DFT results

| Compound | Symmetry | Case | Theory | Remark | Result |
|---|---|---|---|---|---|
| Pd<sub>2</sub>TlSe<sub>3</sub> | P-3m1 | Al dopant on a Tl site, 16.7% Al | r2SCAN | - | unit-cell parameter a 7.480 Å; cell parameter along the c axis 5.541 Å; ⟨d⟩ from the doped site to its 6 NNs 2.753 Å; relative change in volume per atom -5.568 % |
| Mg<sub>3</sub>Pd<sub>2</sub>AuGa<sub>3</sub> | P-62m | Cu dopant on a Mg site, 1 in 9 | r2SCAN | - | unit-cell parameter a 7.361 Å; cell parameter along the c axis 3.158 Å; ⟨d⟩ from the doped site to its 13 NNs 2.869 Å; relative change in volume per atom -1.650 % |
| Sr2Au3Zn4Al | C222 | - | PBEsol | - | unit-cell parameter a 5.976 Å; cell length b 6.012 Å; cell parameter along the c axis 11.33 Å |
| CrSnO<sub>2</sub> | P6<sub>3</sub>/mmc | Bi dopant on a Sn site, 1 in 8 | r2SCAN | - | unit-cell parameter a 3.071 Å; cell parameter along the c axis 13.13 Å; ⟨d⟩ from the doped site to its 2 NNs 2.340 Å; relative change in volume per atom 1.168 % |
| Sr<sub>2</sub>P | R-3m | - | r2SCAN | - | unit-cell parameter a 4.460 Å; cell parameter along the c axis 22.42 Å; density 2.659 g/cm^3; average nearest-neighbor distance 3.011 Å; shortest nearest-neighbor distance 3.011 Å |
| Ac<sub>2</sub>GeI<sub>2</sub> | R-3m | As dopant on a Ge site, 1 in 7 | rev-vdW-DF2 | - | unit-cell parameter a 4.614 Å; cell parameter along the c axis 32.95 Å; ⟨d⟩ from the doped site to its 6 NNs 3.201 Å; relative change in volume per atom -0.723 % |
| silver tantalate (AgTaO<sub>3</sub>) | R-3c | Zr dopant on a Ta site, 1 in 8 | r2SCAN | - | unit-cell parameter a 5.528 Å; cell parameter along the c axis 13.87 Å; ⟨d⟩ from the doped site to its 6 NNs 2.087 Å; relative change in volume per atom 0.702 % |
| Sr<sub>2</sub>BeP<sub>2</sub> | Cmc2<sub>1</sub> | - | r2SCAN | - | unit-cell parameter a 3.990 Å; cell length b 17.04 Å; cell parameter along the c axis 7.295 Å |
| δ-molybdenum mononitride | P6<sub>3</sub>mc | Ir dopant on a Mo site (site 1 of 2), 12.5% Ir | r2SCAN | - | unit-cell parameter a 5.742 Å; cell parameter along the c axis 5.687 Å; ⟨d⟩ from the doped site to its 6 NNs 2.256 Å; relative change in volume per atom 1.063 % |
| Fe<sub>2</sub>RhPd | P4/mmm | In dopant on a Pd site, 1 in 8 | PBEsol | - | unit-cell parameter a 2.695 Å; cell parameter along the c axis 7.166 Å; ⟨d⟩ from the doped site to its 12 NNs 2.715 Å; relative change in volume per atom 0.943 % |
| Rh3NiAl4 | P4/mmm | - | r2SCAN | - | unit-cell parameter a 2.967 Å; cell parameter along the c axis 11.69 Å |
| Ru5Sn7 | I4mm | - | r2SCAN | - | unit-cell parameter a 8.601 Å; cell parameter along the c axis 6.348 Å |
| La5AgIn4 | P4/mmm | - | r2SCAN | - | unit-cell parameter a 3.772 Å; cell parameter along the c axis 21.27 Å; density 6.925 g/cm^3; average nearest-neighbor distance 3.393 Å; shortest nearest-neighbor distance 3.319 Å |
| niobium oxide tribromide (NbOBr<sub>3</sub>) | P-42<sub>1</sub>m | I dopant on a Br site (1-fold site), 1 in 24 | HSE06+D3 | - | unit-cell parameter a 11.94 Å; cell parameter along the c axis 3.909 Å; ⟨d<sub>NN</sub>⟩ at the dopant site 2.635 Å; relative change in volume per atom 1.201 % |
| ordered YSc<sub>1.5</sub>In<sub>0.5</sub>N<sub>3</sub> | P3m1 | C dopant on a N site (site 2 of 6), 1 in 18 | r2SCAN | - | unit-cell parameter a 3.321 Å; cell parameter along the c axis 16.08 Å; ⟨d⟩ from the doped site to its 6 NNs 2.327 Å; relative change in volume per atom 0.688 % |
| Cr<sub>3</sub>Si<sub>4</sub> | I4/mmm | - | r2SCAN | - | unit-cell parameter a 3.023 Å; cell parameter along the c axis 17.75 Å; density 5.493 g/cm^3; average nearest-neighbor distance 2.436 Å; shortest nearest-neighbor distance 2.426 Å |
| tungsten digermanide (WGe<sub>2</sub>) | I4/mmm | Ag dopant on a W site, 1 in 9 | r2SCAN | - | unit-cell parameter a 3.345 Å; cell parameter along the c axis 8.249 Å; ⟨d⟩ from the doped site to its 10 NNs 2.786 Å; relative change in volume per atom 2.124 % |
| CaMgAg<sub>6</sub> | Pmm2 | Au dopant on an Ag site (site 3 of 4), 1 in 24 | PBEsol | - | unit-cell parameter a 4.805 Å; cell length b 5.948 Å; cell parameter along the c axis 5.109 Å; ⟨d⟩ from the doped site to its 12 NNs 2.945 Å; relative change in volume per atom -0.070 % |
| Sr2Au3CuGa4 | C222 | Ge substituting for Ga (site 1 of 3), 1 in 12 | r2SCAN | - | unit-cell parameter a 6.274 Å; cell length b 6.291 Å; cell parameter along the c axis 10.52 Å; ⟨d⟩ from the doped site to its 4 NNs 2.641 Å; relative change in volume per atom -0.150 % |
| Mg3Pt12Ge | P4/mmm | - | r2SCAN | - | unit-cell parameter a 3.929 Å; cell parameter along the c axis 15.70 Å |
| Ba<sub>2</sub>CaMg<sub>3</sub> | P4/mmm | - | r2SCAN | - | unit-cell parameter a 4.219 Å; cell parameter along the c axis 12.88 Å |
| In<sub>3</sub>N<sub>2</sub>P | P3m1 | - | r2SCAN | - | unit-cell parameter a 3.738 Å; cell parameter along the c axis 18.41 Å |
| Mn<sub>2</sub>FeCo | Pmm2 | Cr dopant on a Fe site, 1 in 8 | r2SCAN | - | unit-cell parameter a 2.442 Å; cell length b 3.895 Å; cell parameter along the c axis 4.267 Å; ⟨d⟩ from the doped site to its 12 NNs 2.442 Å; relative change in volume per atom 0.482 % |
| K<sub>2</sub>TaSnO<sub>6</sub> | Fm-3m | In dopant on a Sn site, 1 in 4 | r2SCAN | - | unit-cell parameter a 8.118 Å; ⟨d⟩ from the doped site to its 6 NNs 2.121 Å; relative change in volume per atom 1.496 % |
| Cd<sub>4</sub>Zn<sub>2</sub>Se<sub>3</sub>Te<sub>3</sub> | P3m1 | Ag dopant on a Cd site (site 4 of 4), 1 in 12 | r2SCAN | - | unit-cell parameter a 4.348 Å; cell parameter along the c axis 21.68 Å; ⟨d⟩ from the doped site to its 4 NNs 2.680 Å; relative change in volume per atom -0.703 % |
| ZrCoC | P-62m | - | r2SCAN | - | unit-cell parameter a 6.037 Å; cell parameter along the c axis 3.258 Å |
| YMn7O12 | Im-3 | - | PBEsol | not the ground state | unit-cell parameter a 7.319 Å |
| Gd2SiO5 | P21/c | P substituting for Si, 1 in 4 | PBEsol | - | unit-cell parameter a 9.122 Å; cell length b 7.022 Å; cell parameter along the c axis 6.758 Å; ⟨d⟩ from the doped site to its 4 NNs 1.546 Å; relative change in volume per atom 0.987 % |
| K2SrZn2S4 | C2/m | O substituting for S (3-fold site), 1 in 24 | HSE06 | - | unit-cell parameter a 15.71 Å; cell length b 4.029 Å; cell parameter along the c axis 8.040 Å; ⟨d⟩ from the doped site to its 3 NNs 2.036 Å; relative change in volume per atom -0.855 % |
| TiSnS<sub>3</sub>Se | P3m1 | - | r2SCAN+D3(BJ) | - | unit-cell parameter a 3.584 Å; cell parameter along the c axis 23.82 Å |
| RhBiS2 | R-3m | O substituting for S, 1 in 14 | r2SCAN | - | unit-cell parameter a 3.508 Å; cell parameter along the c axis 24.10 Å; ⟨d⟩ from the doped site to its 3 NNs 2.232 Å; relative change in volume per atom -2.043 % |
| h-TiAl<sub>2</sub> | - | Ru dopant on an Al site (site 1 of 3), 6.25% Ru | r2SCAN | - | unit-cell parameter a 3.905 Å; cell length b 12.02 Å; cell parameter along the c axis 3.983 Å; ⟨d⟩ from the doped site to its 12 NNs 2.752 Å; relative change in volume per atom -0.872 % |